First-principles data

[LDA] HfSi2GeO8 (Cmmm, No. 65): formation enthalpy = -2.86 eV atom⁻¹
[MACE-MPA-0 (machine-learned potential)] wurtzite-derived zinc silicon nitride, (001)-plane biaxial strain: -0.5%: volume = 10.5 Å3/atom
[r²SCAN] Be2Cd3STe4 (Imm2, No. 44), 6 GPa: unit cell dimension a = 4.077 Å, cell length b = 20.60 Å, c-axis lattice parameter = 5.924 Å, crystallographic density D_x = 5.993 g/cc, nearest-neighbor distance averaged over all atoms = 2.372 Å, shortest Cd–X distance (X in the first shell) = 2.524 Å
[r²SCAN] mercury selenide (Cmc21, No. 36): unit cell dimension a = 4.375 Å, cell length b = 7.566 Å, c-axis lattice parameter = 7.150 Å, crystallographic density D_x = 7.845 g/cc, nearest-neighbor distance averaged over all atoms = 2.675 Å, mean interatomic distance between mercury and its 4 nearest neighbouring atoms = 2.679 Å [measured: HgSe (F-43m): density = 8.25 g/cm³ (300 K)]
[PET-OMAD-S (machine-learned potential)] BaNiBr6 (R-3m, No. 166): elastic modulus C44 = 15.29 GPa, Poisson's ratio (Voigt–Reuss–Hill average) = 0.311, polycrystalline longitudinal sound velocity = 2.807 km/s, v_t (polycrystal) = 1.471 km/s, elastic Debye temperature θ_D = 162.6 K
[r2SCAN+SOC] La2Ge2Se (R-3m, No. 166): volume = 26.1 Å3/atom
[HSE06] Cs2YbCl4 (I4/mmm), +0.75% biaxial strain in the (001) plane (remark: without LO-TO splitting): highest-frequency Γ mode without LO–TO splitting = 217 cm-1
[OFR2] In3BP3As (Amm2, No. 38): calculated minimum direct band gap = 0.176 eV